DFT results

- Ti3MoAl2 in P-3m1: MS-PBEl (remark: doubtful: it includes the strain energy of another functional's geometry) energy of formation -0.38 eV/atom
- ScMo₂AlIn₃ in No. 65, Cmmm chemical order, 25% hetero-pairs: HSE06 (remark: doubtful: it includes the strain energy of another functional's geometry) energy of formation -0.06 eV/atom
- Li₅RhO₄ in No. 12: MACE-MPA-0 (machine-learned potential) energy of formation -1.67 eV/atom
- V₄FeIr₅ in No. 123: TPSS energy of formation -0.40 eV/atom
- TiCo₄Al₅ in No. 123: HSE06 (remark: doubtful: it includes the strain energy of another functional's geometry) energy of formation -0.46 eV/atom
- La₂Rh₄PdBi₃ in No. 115: MACE-MPA-0 (machine-learned potential) energy of formation -0.54 eV/atom
- Tl₂Ga₂S₃Se in No. 160: MS0 (remark: doubtful: it includes the strain energy of another functional's geometry) energy of formation -0.35 eV/atom
- WNi₂ in No. 139: r²SCAN+rVV10 energy of formation 0.03 eV/atom